DFT results

bare, unpassivated (110) RuAl, intact adsorbed CH3, coverage = 1.00/nm2 by r²SCAN on r²SCAN+rVV10 geometries => post-adsorption work function φ 4.46 eV
O(2×1)/Mo(110) with threefold-hollow adsorption at θ_O = 0.5, reacted H2O2 (split into 2 × OH (on Mo)), coverage = 0.89/nm2 by r²SCAN on r²SCAN+rVV10 geometries (remark: other products may be lower) => post-adsorption work function φ 4.50 eV